Relaxed structures from a DFT study of N on Si's site at the perfect screw dislocation in Si (Fd-3m)

They can include metastable forms and reference structures, such as a clean host or a free molecule. Learned potentials proposed many of the starting structures, and made any amorphous part.

The defect in the dipole's cell (NSi575, charge +1), relaxed in r2SCAN:
576
Lattice="20.3435 -18.8596 1.9249 19.8426 18.8596 -1.9245 0 0 15.3992" pbc="T T T"
Si 28.893 9.806 -0.951
Si 13.267 8.99 -0.689
Si 26.663 9.049 -0.724
Si 13.271 6.63 -0.627
Si 24.408 13.003 -0.572
Si 17.76 5.882 -0.464
Si 24.447 5.915 -0.534
Si 19.981 6.681 -0.453
Si 19.968 9.04 -0.492
Si 15.49 9.787 -0.546
Si 22.193 9.839 -0.535
Si 15.478 12.148 -0.502
Si 22.183 12.2 -0.479
Si 17.703 12.938 -0.433
Si 17.791 3.524 -0.325
Si 17.676 15.296 -0.288
Si 19.894 16.103 -0.281
Si 15.734 0.369 -0.035
Si 39.048 0.376 0.025
Si 19.852 18.457 -0.031
Si 5.596 0.44 0.081
Si 28.8 0.484 0.265
Si 13.503 -2.81 0.356
Si 26.821 -2.739 0.446
Si 5.487 2.786 0.359
Si 34.528 3.462 0.403
Si 32.315 2.631 0.521
Si 11.317 -3.702 0.643
Si 7.718 3.515 0.605
Si 11.305 -6.023 0.72
Si 7.71 5.89 0.697
Si 29.12 -6.703 0.81
Si 30.023 6.655 0.855
Si 30.022 9.017 0.926
Si 9.052 -6.692 1.046
Si 9.924 6.661 1.044
Si 9.923 9.024 0.955
Si 27.785 5.947 1.188
Si 12.147 9.798 1.19
Si 25.548 9.838 1.241
Si 31.232 -5.739 1.272
Si 12.202 2.684 1.344
Si 27.796 3.611 1.276
Si 14.402 5.859 1.342
Si 25.542 12.206 1.304
Si 6.759 -2.666 1.38
Si 16.626 6.653 1.437
Si 23.329 6.697 1.401
Si 16.616 9.012 1.391
Si 23.318 9.058 1.373
Si 18.839 9.808 1.433
Si 14.354 12.941 1.407
Si 4.54 -3.49 1.507
Si 25.588 2.771 1.52
Si 14.421 3.497 1.488
Si 21.107 5.901 1.477
Si 18.827 12.166 1.483
Si 21.047 12.966 1.469
Si 10.284 -0.548 1.601
Si 18.919 2.738 1.631
Si 21.134 3.541 1.608
Si 21.018 15.322 1.616
Si 33.27 -2.821 1.691
Si 25.534 0.412 1.823
Si 30.776 -3.357 1.893
Si 33.46 -0.474 1.856
Si 16.783 -0.426 1.947
Si 23.363 -0.391 1.899
Si 35.685 0.346 1.935
Si 2.198 0.416 1.912
Si 12.403 0.358 1.878
Si 18.993 0.384 1.894
Si 6.675 -0.339 2.029
Si 19.152 -16.129 2.195
Si 21.363 -15.313 2.208
Si 21.298 -3.537 2.193
Si 16.834 -2.782 2.179
Si 23.518 -2.736 2.227
Si 21.346 -12.955 2.336
Si 19.09 -6.697 2.332
Si 21.309 -5.894 2.336
Si 14.62 -3.587 2.287
Si 28.227 -3.529 2.281
Si 35.65 2.692 2.286
Si 4.365 3.58 2.284
Si 16.882 -12.224 2.38
Si 23.563 -12.152 2.406
Si 16.876 -9.863 2.427
Si 23.562 -9.794 2.431
Si 19.098 -9.057 2.38
Si 14.63 -5.945 2.419
Si 14.66 -13.033 2.474
Si 25.766 -6.638 2.481
Si 10.151 -2.773 2.51
Si 12.414 -9.097 2.628
Si 25.778 -8.988 2.562
Si 12.414 -6.746 2.631
Si 27.982 -5.86 2.636
Si 31.176 3.458 2.563
Si 8.813 2.872 2.651
Si 31.157 5.826 2.704
Si 28.923 0.367 2.788
Si 8.71 0.566 2.929
Si 28.894 9.821 2.903
Si 7.932 -5.871 3.037
Si 11.057 5.858 3.034
Si 32.475 -6.706 3.089
Si 28.974 2.717 3.095
Si 26.666 9.057 3.144
Si 7.943 -3.5 3.156
Si 11.059 3.491 3.179
Si 13.276 6.656 3.227
Si 26.675 6.694 3.156
Si 13.264 9.024 3.159
Si 24.448 5.918 3.322
Si 15.494 9.795 3.301
Si 22.189 9.833 3.312
Si 15.481 12.154 3.336
Si 24.404 12.994 3.267
Si 24.474 3.559 3.443
Si 17.753 5.875 3.382
Si 19.976 6.675 3.392
Si 19.965 9.035 3.355
Si 22.181 12.194 3.368
Si 17.704 12.945 3.417
Si 34.669 -3.557 3.472
Si 3.387 -2.72 3.487
Si 15.561 2.707 3.469
Si 17.78 3.515 3.519
Si 36.897 -2.782 3.57
Si 22.258 2.761 3.55
Si 17.679 15.303 3.56
Si 19.894 16.107 3.575
N 30.848 -2.54 3.677
Si 26.831 -0.39 3.669
Si 3.243 -0.378 3.828
Si 20.114 -0.402 3.844
Si 36.879 -0.427 3.806
Si 15.605 0.362 3.823
Si 22.309 0.407 3.811
Si 39.084 0.385 3.847
Si 19.834 18.459 3.844
Si 13.379 -0.455 3.925
Si 5.407 0.439 3.899
Si 32.53 0.365 3.893
Si 22.499 -16.091 4.107
Si 17.96 -3.565 4.117
Si 20.176 -2.756 4.088
Si 30.555 -0.829 4.105
Si 18.024 -15.352 4.151
Si 24.772 -3.497 4.159
Si 13.488 -2.801 4.205
Si 27.068 -2.726 4.173
Si 5.476 2.8 4.21
Si 18.008 -12.991 4.285
Si 24.695 -12.922 4.332
Si 20.228 -12.181 4.27
Si 20.225 -9.82 4.307
Si 22.447 -9.015 4.343
Si 15.755 -6.726 4.331
Si 22.444 -6.653 4.284
Si 17.973 -5.923 4.252
Si 34.523 3.48 4.274
Si 13.542 -12.253 4.445
Si 15.757 -9.086 4.368
Si 24.669 -5.852 4.371
Si 32.299 2.678 4.42
Si 26.917 -12.131 4.499
Si 13.539 -9.896 4.507
Si 26.921 -9.773 4.503
Si 11.255 -3.527 4.458
Si 7.66 3.696 4.49
Si 29.146 -6.627 4.629
Si 11.263 -5.903 4.555
Si 7.674 6.017 4.56
Si 29.148 -8.996 4.739
Si 30.028 6.639 4.691
Si 30.021 9.005 4.767
Si 9.927 9.058 4.797
Si 9.047 -6.673 4.904
Si 31.377 -5.849 4.946
Si 9.923 6.694 4.882
Si 31.492 -3.483 5.036
Si 27.82 5.845 5.023
Si 12.141 9.854 5.039
Si 27.85 3.458 5.108
Si 25.532 9.862 5.087
Si 6.767 -2.696 5.2
Si 12.212 2.654 5.221
Si 14.401 5.848 5.188
Si 23.32 6.7 5.249
Si 16.616 9.01 5.239
Si 23.311 9.061 5.223
Si 25.526 12.219 5.157
Si 4.545 -3.506 5.344
Si 14.428 3.482 5.342
Si 21.098 5.905 5.325
Si 16.626 6.648 5.286
Si 18.841 9.807 5.282
Si 18.832 12.167 5.331
Si 14.377 12.932 5.266
Si 21.054 12.969 5.318
Si 25.61 2.754 5.356
Si 33.69 -2.784 5.469
Si 8.689 0.537 5.45
Si 18.91 2.74 5.475
Si 21.125 3.547 5.451
Si 21.03 15.328 5.465
Si 25.733 0.405 5.616
Si 6.572 -0.371 5.733
Si 16.781 -0.427 5.749
Si 23.497 -0.384 5.728
Si 33.712 -0.428 5.725
Si 18.974 0.386 5.717
Si 2.197 0.414 5.812
Si 35.864 0.381 5.797
Si 12.297 0.328 5.872
Si 19.17 -16.123 6.037
Si 21.345 -3.527 6.022
Si 16.827 -2.781 6.016
Si 23.59 -2.731 6.037
Si 21.38 -15.313 6.052
Si 14.615 -3.592 6.129
Si 35.695 2.714 6.13
Si 4.36 3.577 6.14
Si 21.359 -12.954 6.183
Si 16.887 -12.213 6.233
Si 19.104 -9.048 6.232
Si 19.099 -6.688 6.184
Si 21.32 -5.884 6.186
Si 14.666 -13.021 6.337
Si 23.577 -12.15 6.254
Si 16.882 -9.853 6.279
Si 23.573 -9.792 6.28
Si 25.802 -6.645 6.333
Si 14.629 -5.949 6.259
Si 28.07 -3.498 6.328
Si 12.408 -9.094 6.448
Si 25.799 -9.006 6.409
Si 12.406 -6.735 6.432
Si 8.821 2.763 6.357
Si 28.027 -5.858 6.513
Si 10.157 -2.882 6.503
Si 31.132 3.482 6.453
Si 31.142 5.849 6.565
Si 30.393 -0.6 6.656
Si 28.892 9.807 6.745
Si 10.264 -0.575 6.778
Si 7.913 -5.866 6.895
Si 30.297 -2.892 6.949
Si 11.039 5.863 6.872
Si 26.667 6.701 6.948
Si 32.473 -6.627 6.959
Si 7.908 -3.499 7.036
Si 11.028 3.492 6.997
Si 13.263 9.013 6.992
Si 26.66 9.055 6.962
Si 28.928 2.745 7.083
Si 13.268 6.648 7.061
Si 24.404 13.003 7.129
Si 17.757 5.885 7.236
Si 24.448 5.91 7.156
Si 19.979 6.683 7.246
Si 19.965 9.043 7.21
Si 15.494 9.783 7.153
Si 22.19 9.84 7.165
Si 15.488 12.139 7.196
Si 22.177 12.202 7.225
Si 3.406 -2.723 7.331
Si 15.577 2.719 7.328
Si 24.471 3.551 7.275
Si 17.71 12.936 7.269
Si 34.753 -3.583 7.38
Si 22.253 2.758 7.384
Si 17.79 3.527 7.373
Si 17.707 15.291 7.432
Si 19.913 16.103 7.433
Si 36.948 -2.776 7.455
Si 32.409 0.315 7.584
Si 22.308 0.402 7.606
Si 3.372 -0.378 7.687
Si 13.568 -0.448 7.741
Si 20.095 -0.401 7.665
Si 26.692 -0.376 7.677
Si 36.891 -0.426 7.714
Si 15.731 0.373 7.663
Si 39.074 0.39 7.727
Si 19.857 18.457 7.676
Si 5.595 0.441 7.781
Si 20.186 -2.755 7.913
Si 22.493 -16.09 7.967
Si 18.055 -15.329 7.996
Si 17.963 -3.559 7.952
Si 28.815 0.519 7.973
Si 18.024 -12.977 8.133
Si 20.24 -12.173 8.115
Si 22.449 -6.656 8.131
Si 17.968 -5.918 8.098
Si 24.678 -3.5 8.051
Si 13.501 -2.809 8.053
Si 5.488 2.786 8.058
Si 34.531 3.469 8.105
Si 24.694 -12.926 8.192
Si 20.231 -9.816 8.154
Si 15.755 -9.081 8.218
Si 22.452 -9.014 8.19
Si 15.748 -6.721 8.181
Si 24.672 -5.858 8.218
Si 26.904 -2.701 8.165
Si 32.314 2.64 8.227
Si 13.531 -12.232 8.297
Si 11.315 -3.702 8.341
Si 7.718 3.514 8.305
Si 26.908 -12.122 8.398
Si 13.527 -9.866 8.354
Si 26.912 -9.772 8.383
Si 11.303 -6.022 8.418
Si 7.71 5.889 8.396
Si 29.148 -6.661 8.515
Si 29.145 -9.023 8.605
Si 30.021 6.667 8.553
Si 30.023 9.026 8.625
Si 9.051 -6.692 8.743
Si 9.923 6.661 8.742
Si 9.922 9.024 8.658
Si 31.36 -5.892 8.892
Si 27.763 3.675 8.945
Si 27.77 5.994 8.871
Si 12.152 9.778 8.898
Si 25.548 9.836 8.936
Si 31.364 -3.53 9.013
Si 12.201 2.687 9.041
Si 14.394 5.877 9.041
Si 25.542 12.204 9.002
Si 6.752 -2.667 9.084
Si 16.624 6.656 9.14
Si 23.33 6.695 9.094
Si 16.608 9.015 9.099
Si 23.318 9.057 9.069
Si 18.834 9.809 9.138
Si 14.367 12.917 9.115
Si 4.531 -3.492 9.213
Si 25.577 2.786 9.214
Si 14.417 3.51 9.186
Si 21.107 5.901 9.173
Si 18.816 12.167 9.196
Si 21.039 12.964 9.176
Si 33.589 -2.801 9.281
Si 10.284 -0.547 9.301
Si 18.919 2.739 9.326
Si 21.135 3.54 9.3
Si 21.007 15.319 9.34
Si 33.484 -0.455 9.536
Si 25.517 0.427 9.511
Si 16.783 -0.424 9.642
Si 23.349 -0.382 9.592
Si 2.201 0.414 9.616
Si 12.403 0.36 9.576
Si 18.993 0.385 9.586
Si 35.706 0.359 9.634
Si 6.672 -0.34 9.729
Si 19.168 -16.117 9.894
Si 21.376 -15.303 9.908
Si 21.291 -3.536 9.88
Si 16.838 -2.781 9.866
Si 23.505 -2.726 9.911
Si 21.354 -12.947 10.036
Si 19.092 -6.696 10.029
Si 21.311 -5.892 10.032
Si 14.623 -3.585 9.979
Si 35.662 2.703 9.983
Si 4.363 3.575 9.985
Si 16.886 -12.22 10.079
Si 23.571 -12.144 10.105
Si 16.879 -9.859 10.126
Si 23.571 -9.785 10.132
Si 19.1 -9.055 10.079
Si 14.63 -5.942 10.116
Si 14.663 -13.027 10.175
Si 25.795 -6.622 10.19
Si 28.053 -3.489 10.233
Si 10.152 -2.772 10.209
Si 12.415 -9.092 10.326
Si 25.789 -8.977 10.266
Si 12.415 -6.742 10.329
Si 31.163 3.474 10.265
Si 28.03 -5.855 10.38
Si 8.812 2.87 10.351
Si 31.157 5.84 10.403
Si 28.82 0.547 10.503
Si 8.708 0.563 10.629
Si 28.894 9.824 10.604
Si 7.931 -5.871 10.735
Si 11.056 5.854 10.734
Si 32.495 -6.734 10.827
Si 28.915 2.852 10.784
Si 26.664 9.064 10.845
Si 7.943 -3.501 10.856
Si 11.059 3.487 10.877
Si 13.27 6.663 10.938
Si 26.669 6.706 10.858
Si 13.251 9.035 10.89
Si 30.244 -2.782 10.963
Si 24.444 5.925 11.02
Si 15.484 9.796 11.014
Si 22.19 9.83 11.011
Si 24.405 12.988 10.968
Si 24.464 3.568 11.141
Si 17.753 5.874 11.083
Si 19.977 6.673 11.091
Si 19.965 9.033 11.056
Si 15.457 12.155 11.07
Si 22.18 12.19 11.069
Si 17.683 12.945 11.132
Si 34.688 -3.59 11.21
Si 3.379 -2.726 11.201
Si 15.561 2.711 11.165
Si 22.251 2.766 11.248
Si 17.782 3.515 11.217
Si 36.903 -2.788 11.289
Si 17.623 15.3 11.307
Si 19.855 16.1 11.299
Si 26.775 -0.343 11.384
Si 3.24 -0.382 11.534
Si 20.105 -0.399 11.54
Si 36.873 -0.433 11.512
Si 15.606 0.364 11.52
Si 22.297 0.414 11.508
Si 13.381 -0.454 11.623
Si 32.5 0.346 11.579
Si 5.405 0.434 11.602
Si 39.079 0.38 11.551
Si 19.823 18.454 11.551
Si 22.499 -16.094 11.808
Si 18.034 -15.346 11.849
Si 17.951 -3.565 11.809
Si 20.161 -2.754 11.775
Si 17.972 -5.922 11.947
Si 24.64 -3.486 11.899
Si 13.492 -2.8 11.901
Si 30.382 -0.562 11.855
Si 5.472 2.794 11.911
Si 18.011 -12.988 11.985
Si 24.69 -12.93 12.032
Si 20.23 -12.18 11.969
Si 20.223 -9.82 12.006
Si 22.444 -9.016 12.042
Si 15.754 -6.725 12.028
Si 22.439 -6.655 11.981
Si 26.857 -2.668 12.007
Si 34.521 3.482 11.965
Si 13.543 -12.245 12.143
Si 15.758 -9.084 12.066
Si 24.66 -5.849 12.071
Si 32.301 2.67 12.103
Si 26.91 -12.146 12.201
Si 13.54 -9.89 12.205
Si 26.91 -9.792 12.207
Si 11.258 -3.526 12.155
Si 7.657 3.686 12.191
Si 11.265 -5.902 12.254
Si 7.668 6.005 12.262
Si 29.14 -6.68 12.374
Si 30.025 6.643 12.394
Si 29.135 -9.037 12.454
Si 9.924 9.026 12.507
Si 30.02 9.008 12.468
Si 9.048 -6.671 12.603
Si 9.92 6.67 12.586
Si 31.381 -6.003 12.741
Si 27.811 5.868 12.736
Si 27.825 3.493 12.831
Si 12.123 9.842 12.797
Si 25.536 9.856 12.794
Si 31.362 -3.691 12.891
Si 6.77 -2.699 12.901
Si 12.213 2.653 12.921
Si 14.402 5.845 12.891
Si 16.615 9.009 12.944
Si 23.313 9.06 12.924
Si 25.53 12.214 12.86
Si 4.55 -3.511 13.048
Si 14.43 3.479 13.042
Si 21.099 5.905 13.026
Si 16.626 6.647 12.988
Si 23.321 6.7 12.952
Si 18.841 9.806 12.983
Si 18.828 12.167 13.034
Si 14.321 12.94 12.994
Si 21.052 12.967 13.018
Si 33.554 -2.821 13.142
Si 25.589 2.777 13.066
Si 8.689 0.534 13.151
Si 18.91 2.74 13.175
Si 21.125 3.547 13.154
Si 21.028 15.327 13.166
Si 25.697 0.432 13.337
Si 33.654 -0.459 13.423
Si 6.572 -0.374 13.434
Si 16.781 -0.427 13.448
Si 23.468 -0.374 13.434
Si 18.974 0.385 13.419
Si 2.188 0.407 13.514
Si 35.82 0.354 13.492
Si 12.3 0.326 13.571
Si 19.167 -16.127 13.738
Si 21.28 -3.529 13.732
Si 16.828 -2.781 13.716
Si 21.377 -15.317 13.753
Si 14.616 -3.591 13.829
Si 23.49 -2.721 13.766
Si 35.676 2.695 13.823
Si 4.354 3.569 13.841
Si 21.355 -12.959 13.884
Si 16.884 -12.215 13.932
Si 19.098 -9.052 13.931
Si 19.089 -6.693 13.882
Si 21.307 -5.888 13.883
Si 14.664 -13.02 14.035
Si 23.572 -12.156 13.954
Si 16.878 -9.856 13.978
Si 23.565 -9.798 13.98
Si 25.784 -6.652 14.031
Si 14.63 -5.948 13.959
Si 28.02 -3.487 14.032
Si 12.408 -9.093 14.149
Si 25.789 -9.014 14.108
Si 12.406 -6.734 14.132
Si 8.821 2.758 14.059
Si 31.131 3.466 14.144
Si 28.001 -5.859 14.221
Si 10.163 -2.883 14.202
Si 31.138 5.837 14.261
Si 30.371 -0.64 14.369
Si 10.266 -0.577 14.478
Si 7.915 -5.867 14.596
Si 11.04 5.852 14.577
Si 7.914 -3.5 14.736
Si 11.028 3.484 14.7
Si 26.671 6.692 14.674
Si 32.419 -6.638 14.787
Si 30.223 -2.926 14.805
Si 28.927 2.719 14.774
Si 3.406 -2.725 15.03
Si 15.579 2.714 15.027
Si 24.468 3.558 14.992
Si 34.534 -3.575 15.148
Si 22.25 2.762 15.093
Si 36.798 -2.791 15.186
Si 32.388 0.303 15.295
Si 22.303 0.406 15.321
Si 3.372 -0.379 15.386
Si 13.569 -0.449 15.442
Si 20.091 -0.401 15.372
Si 26.672 -0.398 15.372
Si 36.856 -0.439 15.415
Si 20.164 -2.754 15.635
Si 22.486 -16.097 15.669
Si 18.04 -15.345 15.694
Si 17.949 -3.559 15.663
Si 24.613 -3.518 15.733
Si 18.014 -12.989 15.832
Si 20.231 -12.184 15.815
Si 22.427 -6.668 15.829
Si 17.965 -5.919 15.8
Si 24.686 -12.935 15.892
Si 20.221 -9.826 15.854
Si 15.752 -9.084 15.918
Si 22.439 -9.025 15.89
Si 15.746 -6.723 15.882
Si 24.642 -5.872 15.911
Si 13.527 -12.237 15.997
Si 26.899 -12.134 16.097
Si 13.524 -9.871 16.054
Si 26.9 -9.786 16.081
Si 29.133 -9.052 16.3
